First-principles data

1. monoclinic Ba3Si4P6 (P21/m), H in an interstitial position: DD-RSH-CAM ε(0/+) − Ev 1.13 eV, Ec − ε(0/+) 0.00 eV
2. hexagonal Pr5Sn3 (10-10) surface (P63/mcm), terminated by Sn over Pr: r²SCAN azimuthally averaged tensile surface stress 1.2 N/m
3. Nd10S19 (P42/n), F on S's site, site 8g at 0.05 0.15 0.56: DD-RSH-CAM (remark: 4f levels left out) ε(0/+) − Ev 1.30 eV, Ec − ε(0/+) 0.02 eV
4. Nb2CP MAX phase (10-10) surface, terminated by P (out of Nb2P) over 2 Nb (out of Nb2P) and 2 C: r²SCAN WF 4.34 eV
5. Li2CaGeO4 (I-42m), Li on Ca's site: r2SCAN with HSE06 band edges (remark: further charges may be stable) photoluminescence linewidth at 300 K for recombination of a conduction-band electron with the defect in charge state 0 0.70 eV
6. A-La2O3, Al at the La position: HSE (remark: shallow levels aren't counted) highest stable charge state 1 e, lowest charge at which the defect is stable -1 e
7. monoclinic Ca4Nb2O9 (P21/c), Ti at the Nb position, Wyckoff 4e, x = 0.33, y = 0.51, z = 0.16: r2SCAN with HSE06 band edges zero-phonon line for electron capture in charge state 0 3.79 eV, structural relaxation energy after a defect of charge 0 captures an electron 1.55 eV, mean phonon energy ħω for electron capture at q = 0 56 meV, lower bound to the Huang-Rhys S factor for electron capture at a centre in charge state 0 27.7, classical nonradiative multiphonon (NMP) barrier for electron capture in charge state 0 0.81 eV, free-to-bound emission peak (radiative electron capture, initial q = 0) 2.24 eV
8. orthorhombic MgCrO4 (110) surface (Cmcm), terminated by O over Cr and 2 O: r²SCAN calculated surface electronic gap 1.61 eV
9. monoclinic Ba2LaTaO6 (C2/m), Ti at the Ta position: HSE ε(2-/-) − Ev 4.72 eV, Ec − ε(2-/-) 0.38 eV
10. monoclinic CaSeO3 (001) surface (P21/c), terminated by O over Ca: r²SCAN azimuthally averaged tensile surface stress 0.0 N/m
11. orthorhombic CaNiGe2 (010) surface (Cmcm), terminated by Ge over Ca: r²SCAN shift of the outer Ge atoms toward the vacuum, relative to the slab midplane -0.24 angstrom
12. trigonal LaPdSbO6 (P312), Mg at the La position: r2SCAN with HSE06 band edges (remark: further charges may be stable) photoluminescence linewidth at 300 K for recombination of a conduction-band electron with the defect in charge state 0 0.48 eV
13. tetragonal Ba2HfSe2S2 (I4/mmm), N at the S position: r2SCAN+rVV10 with HSE06 band edges (remark: further charges may be stable) zero-phonon line for electron capture in charge state 0 0.80 eV, structural relaxation energy after a defect of charge 0 captures an electron 0.60 eV, mean phonon energy ħω for electron capture at q = 0 18 meV, lower bound to the Huang-Rhys S factor for electron capture at a centre in charge state 0 33.5, classical nonradiative multiphonon (NMP) barrier for electron capture in charge state 0 0.02 eV
14. cubic HoHg (100) surface (Pm-3m), terminated by Hg over Ho: r²SCAN WF 4.30 eV
15. triclinic Ba8Al10O5(BO3)12 (P-1), K at the Ba position, most favourable growth environment for this defect, position 2i, (x, y, z) = (0.28, 0.45, 0.86): r2SCAN with HSE06 band edges (remark: further charges may be stable) formation energy (charge 0, Fermi level at VBM) 1.10 eV, formation energy (charge -1, Fermi level at VBM) 2.96 eV
16. orthorhombic Ba4Ti3O10 (Fmm2), Ti vacancy, crystallographic site 8c, frac. coords. [0, 0.14, 0.49]: HSE (remark: further charges may be stable) ε(0/2+) − Ev 1.02 eV, Ec − ε(0/2+) 2.82 eV, ε(2-/0) − Ev 1.29 eV, Ec − ε(2-/0) 2.55 eV, ε(4-/2-) − Ev 1.55 eV, Ec − ε(4-/2-) 2.29 eV
17. HoIr2 (Fd-3m), (100) surface, ending in half a plane of Ir over Ho: r²SCAN WF 4.04 eV
18. tetragonal LaBi2O4I (001) surface (P4/mmm), terminated by half a layer of I over Bi: r²SCAN azimuthally averaged tensile surface stress 0.5 N/m
19. trigonal BaGeTeO6 (P312), Sb at the Ge position: r2SCAN with HSE06 band edges (remark: further charges may be stable) number of unpaired electrons in the +1 charge state 0.00, number of unpaired electrons in the 0 charge state 1
20. orthorhombic La5Ge2C2 (110) surface (Pbam), terminated by Ge over 2 La: r²SCAN WF 2.63 eV
21. rhombohedral Ba4RhO6 (10-11) surface (R-3c), terminated by O over 2 Ba, from the bulk band edges: HSE CBM depth below vacuum 1.50 eV
22. Ag2GaBS4 (I-4), S on B's site: r2SCAN with HSE06 band edges ε(-/0) − Ev 1.00 eV, Ec − ε(-/0) 1.82 eV, ε(2-/-) − Ev 1.91 eV, Ec − ε(2-/-) 0.91 eV, ε(3-/2-) − Ev 2.12 eV, Ec − ε(3-/2-) 0.70 eV
23. In2Se2.889O0.111 (P61), random-alloy phase: r2SCAN+rVV10 ⟨dNN(In–Se)⟩ 2.67 angstrom, ⟨dNN(In–O)⟩ 2.13 angstrom
24. Cu2ZnSiTe2Se2 (Fmm2), (010) surface, ending in half a plane of Cu2Te2 over ZnSiSe2: r²SCAN azimuthally averaged tensile surface stress 0.5 N/m
25. monoclinic ordered FeSe1.5S0.5 (110) surface (Pm), terminated by SeS over 2 Fe, from the bulk band edges: r²SCAN CBM depth below vacuum 4.17 eV
26. cubic PbSe2 (Pa-3), N at the Se position, optimal growth conditions for forming the defect: r2SCAN+rVV10 with HSE06 band edges formation energy (EF = Eg/2) 1.60 eV
27. tetragonal MgHgZn2S4 (I-42m), La at the Hg position: r2SCAN with HSE06 band edges (remark: further charges may be stable) ε(-/+) − Ev 2.60 eV, Ec − ε(-/+) 0.08 eV
28. cubic HfS2 (Fd-3m), Cl at the S position: r2SCAN with HSE06 band edges (remark: Its formation energy is below zero at every Fermi level, so either the crystal takes up this defect in bulk, or a competing phase that would limit it isn't listed) ε(0/+) − Ev 1.43 eV, Ec − ε(0/+) 0.00 eV
29. wurtzite ZnO (P63mc), Si on Zn's site next to Si on Zn's site: HSE (remark: Si_Zn–Si_Zn(+4) may not be converged) binding energy for Si_Zn²⁺ + Si_Zn²⁺ → (Si_Zn–Si_Zn)⁴⁺ (energy cost of separating the pair) -2.23 eV
30. T-YTaO4 (I41/a), Cl on O's site: r2SCAN with HSE06 band edges (remark: further charges may be stable) ε(0/+) − Ev 4.39 eV, Ec − ε(0/+) 1.66 eV
31. chalcopyrite ZnSnP2 (I-42d), Al at the Sn position: r2SCAN with HSE06 band edges ε(-/0) − Ev 0.04 eV, Ec − ε(-/0) 1.63 eV
32. Si2N2O (Cmc21), N on O's site next to N on O's site: r²SCAN binding energy for N_O⁺ + N_O⁺ → (N_O–N_O)²⁺ (energy cost of separating the pair) 1.33 eV, binding energy for N_O⁰ + N_O⁺ → (N_O–N_O)⁺ (energy cost of separating the pair) 1.57 eV, binding energy for N_O⁰ + N_O⁰ → (N_O–N_O)⁰ (energy cost of separating the pair) 0.27 eV, binding energy for N_O⁻ + N_O⁻ → (N_O–N_O)²⁻ (energy cost of separating the pair) -0.53 eV